First-principles data

r2SCAN+rVV10 gives the reaction La-O + H2 → La-H + H-O of one molecule with one La-O bond in a-La₂O₃ (at one 2.31 Å bond picked as typical, with the attacked La bonded to 5 O, and the leaving O to 4 La at angles of 98°, 103° and 124° to the bond, with the molecule beside it, before it reacts) (remark: a learned potential made the glass; other bonds change too) a leaving-group distance d(La–O_lg) at the attacked La of 2.32 angstrom, a La–H attack distance (target atom to the attacking atom of the molecule) of 2.64 angstrom, a distance of the transferred hydrogen from the incoming molecule's attacking hydrogen of 0.76 angstrom and a r(leaving O···transferred H) of 2.09 angstrom.

r2SCAN+rVV10 gives the reaction La-O + HBr → La-Br + H-O of one molecule with one La-O bond in a-La₂Si₂O₇ (at one 2.64 Å La–O bond chosen for a low-energy product, with the attacked La bonded to 9 O and the leaving O bonded to 3 La at 95° and 138° to the bond, in the product) (remark: a learned potential made the glass; other bonds change too; the molecule falls apart with no barrier; the attacked bond doesn't fully break) a leaving-group distance d(La–O_lg) at the attacked La of 3.03 angstrom, a distance of the molecule's bromine atom from the attacked lanthanum atom of 3.65 angstrom, an interatomic distance between the reacting molecule's Br and the migrating H of 2.91 angstrom and a r(leaving O···transferred H) of 0.98 angstrom.